DFT results

RPBE + defect scattering theory gives V on Al's site in Al3V (I4/mmm) (the 2b Al site, D022 structure) (remark: not checked against measurements; only the initial slope, as a whole at.% may add far less; it's magnetic in only some functionals) a residual resistivity in the dilute limit (averaged over directions) of 112 μΩ cm per at.%.
r²SCAN predicts that the point defect Sb_Ga in InGaZnO4 (P2/m) (Ga and Zn ordered in rows, charge +2, atom: Ga with 4 O at 1.86 to 1.95 Å, 3.2 Å from the defect) has a Bader charge of Ga (ground state) of 1.91 e and a change in the Bader charge of Ga (from the perfect crystal) of -0.02 e.
r²SCAN-D4//ωB97X-D3(BJ) predicts that the gas-phase dissociation MoO2ClBr → MoO2Br + Cl (remark: not checked against measurements) has a bond dissociation energy at 0 K of 4.39 eV.
r²SCAN on HSE06 geometries predicts that interstitial Al in wurtzite AlN (P63mc) (charge +2, spin 1/2, about C3v symmetry, nucleus: N with 4 Al at 1.88 to 1.90 Å, 2.71 Å from the atom with the most spin, mean of 3 alike) (remark: this charge is never the stable one) has a net spin on the atom (in its Voronoi cell) of 0.085 electrons.
harmonic transition-state theory on RPBE//rev-vdW-DF2 predicts that the surface reaction MoO2Br2(a) → MoO2Br(a) + Br(a) on the Si termination of hexagonal MoSi2(10-11) has a log10 of the forward rate constant in s⁻¹ (200 °C) of 12.6, a log10 of the forward rate constant in s⁻¹ (300 °C) of 12.6, a log10 of the forward rate constant in s⁻¹ (400 °C) of 12.5 and a log10 of the reaction probability per collision from the gas (300 °C) of 0.0.
RPBE//rev-vdW-DF2 predicts that RuO2 adsorbed on Ru(10-15) (remark: the same calculation in rev-vdW-DF2 missed its lab check on binding energies) has a harmonic free energy of adsorption at 10 Pa (200 °C) of -3.79 eV, a harmonic free energy of adsorption at 10 Pa (300 °C) of -3.51 eV and a harmonic free energy of adsorption at 10 Pa (400 °C) of -3.24 eV.
r²SCAN+rVV10 predicts that the reaction GeH4 → GeH3* + H* (with the H going to the surface's N or O, opening one of the surface's Si-N bonds) on amorphous Si2N2O surface model with NH2, OH and NH groups at respective areal densities of 1.7, 3.4 and 3.4 nm⁻² (slab cell with a surface area of 1.18 nm²) (remark: not checked against measurements; its edge-sharing tetrahedra may be unusually reactive; one patch of a glass that a learned potential made; the slab has a lower form) has a reaction energy (from the separated reactants to the adsorbed products) of -0.15 eV.
rev-vdW-DF2 predicts that Mo(CH3C(O)CC(CH3)O)(acac)2 adsorbed on Mo(110) (acac: acetylacetonate) (remark: this method missed its lab check; some starts fell apart, so it may be short-lived) has a formation energy (against Mo(s), CH4(g), H2O(g) and H2(g)) of 9.11 eV.
HSE06 on r²SCAN+rVV10 geometries predicts that a freestanding Hf0.5Zr0.5O2 membrane with (001) faces and 6 cation layers, derived from the tetragonal P42/nmc polymorph (indexed using lattice parameters 3.6, 3.6 and 5.2 Å, alternating planes of hafnium and zirconium, uptake of 2 HCl per 26 Å² cell on each face) (remark: this method missed its lab check; sensitive to the arrangement of H; the k-mesh can miss a band edge) has an ionisation energy (from the bulk band edge, mean of both faces) of 9.97 eV.
scalar-relativistic Hartree-Fock gives an isolated pair of neutral Ca atoms (lowest electronic state found, relative to the separate atoms) (remark: not checked against measurements) an interaction energy (3 Å apart) of 0.923 eV, an interaction energy (3.25 Å apart) of 0.592 eV, an interaction energy (3.5 Å apart) of 0.354 eV and an interaction energy (3.75 Å apart) of 0.139 eV.
rev-vdW-DF2//r²SCAN+rVV10 predicts that the reaction [C2H3O2]* + Ru(acac)3 → acac* + [C2H3O2]Ru(acac)2 (Ru(acac)3 = tris(acetylacetonato)ruthenium) at a full inhibitor layer of acetic acid (bound by AcOH + OH* → C2H3O2* + H2O; 0.7 per nm²) on methylated a-SiO2 (SiOCH model) with 2.8 Si-CH3 and 1.4 OH per nm² (slab cell with a surface area of 1.45 nm²) (remark: not checked against measurements; a higher saddle may lie on the way; an unconfirmed saddle; crowded by its periodic images; one patch of a glass that a learned potential made; the slab may have a lower form) has an activation barrier (from the adsorbed state) of 2.46 eV.
rev-vdW-DF2 gives the reaction Mo(NH3)(Cp)* → Mo(NH2)(Cp)* + H* on Mo/N-terminated β-Mo2N(001) a N-H distance in the transition state (breaking bond) of 1.30 Å, a magnitude of the transition state's imaginary frequency (rigid slab) of 1055 cm-1, a net Bader charge on the adsorbate in the transition state of -0.14 e and a zero-point correction to the forward barrier of -0.16 eV.
PBE0-D3(BJ)//ωB97X-D3(BJ) predicts that the gas-phase dissociative electron attachment e⁻ + Hf(vinyl)(OMe)3 → Hf(OMe)3⁻ + C2H3 (remark: not checked against measurements) has a thermochemical threshold energy at 0 K of 3.33 eV.
RPBE predicts that a single Si adatom on Cu(111) (remark: not checked against measurements) has an adsorption energy from the free atom (negative if bound) of -3.463 eV.
ωB97X-D3(BJ) gives the entrance complex for the Ga(C2H4)(C2H5)2 + H2 abstraction channel of the gas-phase H + Ga(C2H5)3 reaction (multiplicity = 2) a C-H distance (bond that the reaction breaks) of 1.10 Å, a C-H Mayer bond order (bond that the reaction breaks) of 0.97, a H-H distance (bond that the reaction forms) of 3.17 Å and a H-H Mayer bond order (bond that the reaction forms) of 0.00.
ωB97M-V//PBE0-D3(BJ) gives the gas-phase reaction HfCl3(StBu) → HfCl3(SH) + Me2C=CH2 (remark: not checked against measurements) an activation enthalpy at 298 K (one step) of 164.0 kJ/mol, a Gibbs energy of activation at 298 K and 1 bar (one step) of 158 kJ/mol, a Gibbs energy of activation at 500 K and 1 bar (one step) of 155 kJ/mol and a Gibbs energy of activation at 700 K and 1 bar (one step) of 152 kJ/mol.
ωB97M-V/C-PCM//B3LYP-D4 predicts that the reaction of Si(NH2)2F-NHSiH3 (SiN cluster model) with liquid water to break the Si-N bond (associative pathway in pure water, 3 extra explicit H2O) (remark: this method missed its lab check; the change with temperature is unreliable; ωB97M-V's Si-N barriers are far below those from measured etch rates) has a log10 of the Eyring rate per bond in s⁻¹ (80 °C, in pure water) of 0.9 and a log10 of the Eyring rate per bond in s⁻¹ (160 °C, in pure water) of 1.1.
HISS gives Sn replacing In near the interface of an amorphous HfO2 layer on amorphous In2O3 (d_int = 0.3 Å (in a-In2O3, from interface #1)) (remark: one site in one model; shallow levels aren't counted) a stable charge across the gap of amorphous In2O3 of 1 e.
LAK + Boltzmann transport with a constant mean free path predicts that LiCo6Ge6 (P6/mmm) (DFT-r2SCAN optimised crystal structure) (remark: the same calculation in r2SCAN missed its lab check; the mean Hall coefficient's sign depends on the scattering that is assumed; so anisotropic that a polycrystal's value can lie far from the mean) has an ordinary weak-field Hall coefficient at 295 K (negative if electron-like) (field along a) of 1.04 ×10⁻¹⁰ m³/C, an ordinary weak-field Hall coefficient at 295 K (negative if electron-like) (field along c) of -1.53 ×10⁻¹⁰ m³/C and an ordinary weak-field Hall coefficient at 295 K (negative if electron-like) (averaged over directions) of 0.183 ×10⁻¹⁰ m³/C.
HSE06 predicts that the point defect N_i in InP (remark: a lower state may be missing; this method missed its lab check) has a transition level above valence band (+1/0) of 0.53 eV and a transition level below conduction band (+1/0) of 0.89 eV.
scalar-relativistic r²SCAN gives an isolated pair of neutral Zn atoms (lowest electronic state found, relative to the separate atoms) (remark: not checked against measurements) an interaction energy (0.25 Å apart) of 9305.8 eV, an interaction energy (0.3 Å apart) of 6078.7 eV, an interaction energy (0.35 Å apart) of 4108.5 eV, an interaction energy (0.4 Å apart) of 2764.1 eV, an interaction energy (0.45 Å apart) of 1921.1 eV and an interaction energy (0.5 Å apart) of 1381.6 eV.
ωB97M(2)//PBE0-D3(BJ) gives the gas-phase reaction AsMe2 → AsMe + Me a bond dissociation enthalpy at 298 K of 255.6 kJ/mol.
r²SCAN-D4/SMD//B3LYP-D4 with 12 explicit outer waters gives the aqueous reaction of [Ge(C6H4O2)(OH)3]⁻ with H2O to give [Ge(C6H4O2)(OH)4]²⁻ and H⁺ (ligand, in any protonation state: catecholate) (remark: the same calculation in ωB97M-V/SMD missed its lab check; the method's mean absolute error on like measurements is 2.6 log units) a pKa at 25 °C of 5.1.
r²SCAN-D4//ωB97X-D3(BJ) gives the gas-phase DEA reaction GeH2(GeH3) + e⁻ → GeH(GeH3)⁻ + H (remark: not checked against measurements) a thermochemical threshold energy at 0 K of 0.84 eV.
BEEF-vdW on rescaled rev-vdW-DF2 geometries predicts that Hf_Rh in Rh(111) (site depth 4.3 Å) (remark: the same calculation in rev-vdW-DF2 missed its lab check on pure metals) has a substitution energy (Hf taken from solid Hf, Rh returned to solid Rh) of -2.46 eV.
rev-vdW-DF2 predicts that SiH3SiH2* → SiH3* + SiH2* on Co/Si-terminated CoSi2(110) (remark: this method missed its lab check; a bond is so stretched that an adsorbate may be little more than its pieces; the barrier may be far too high, as the path may not begin at the reactant's lowest pose; an earlier saddle may be higher) has an activation barrier from the adsorbed reactant of 0.52 eV.
ωB97X-D3(BJ) gives gaseous ScF2⁺ (singlet, cation of: scandium difluoride) a Hirshfeld charge on the Sc atom of 1.44 e and a Hirshfeld charge on each F atom of -0.22 e.
RPBE ΔSCF on r²SCAN+rVV10 geometries gives an S atom (bonded to H and C, and to Ni of the surface) of intact adsorbed MeSH on bare NiSi(010), in the setting Pnma, whose b is the shortest axis (coverage 0.89 per nm²) (remark: not checked against measurements; the thin slab distorts; the surface is metastable, as it has a lower form; at best metastable, as a reacted form is lower) a core-level S 2p3/2 binding-energy shift (relative to S bonded to H and C in gaseous MeSH, after adding the adsorbate-free surface's work function) of -1.05 eV.
HSE06 gives the (B_C + Si_C) complex in diamond (C) (lowest-energy structure taken separately for each charge) a change in formation energy at a hydrostatic volume change of -1.5% (charge +1, Fermi level at the valence band top) of 439 meV, a change in formation energy at a hydrostatic volume change of +1.5% (charge +1, Fermi level at the valence band top) of -432 meV, a change in formation energy at -2% biaxial strain in the (001) plane in the most favourable orientation (charge +1, Fermi level at the valence band top) of 1106 meV, a change in formation energy at +2% biaxial strain in the (001) plane in the most favourable orientation (charge +1, Fermi level at the valence band top) of -817 meV, a change in formation energy at -1% strain under uniaxial stress along [110] in the most favourable orientation (charge +1, Fermi level at the valence band top) of 226 meV and a change in formation energy at +1% strain under uniaxial stress along [110] in the most favourable orientation (charge +1, Fermi level at the valence band top) of -248 meV.
PBEsol gives randomly distributed Ni vacancies in NiSi2 (Fm-3m) (12.1 defects per 100 lattice sites, i.e. 36% of the Ni sublattice) a shortest distance from Ni to the nearest Ni of 3.57 Å, a shortest distance from Ni to the nearest Si of 2.27 Å and a shortest distance from Si to the nearest Si of 2.36 Å.
rev-vdW-DF2 predicts that cyclo-CH(SiH2)CHCHCHCH adsorbed on the Co/Si-terminated CoSi(100) surface has a net Bader charge on the adsorbate of -0.59 e, a work function change on adsorption (one adsorbate per 1.17 nm²) of -0.54 eV and a highest harmonic wavenumber of the adsorbate of 3097 cm-1.
r²SCAN+rVV10 with HSE06 band edges predicts that P on Mo's site in 2H-MoS2 (P63/mmc) (in the growth that favours it most, with chemical potentials relative to the elements of -0.33 eV for P and -2.66 eV for Mo) (remark: not checked against measurements) has a formation energy with Fermi level at valence band top (charge +1) of 3.09 eV, a formation energy with Fermi level at valence band top (charge 0) of 3.03 eV, a formation energy with Fermi level at valence band top (charge -1) of 3.45 eV, a formation energy with Fermi level at valence band top (charge -2) of 5.05 eV, a formation energy with Fermi level at valence band top (charge -3) of 6.97 eV and a formation energy with Fermi level in mid gap of 2.71 eV.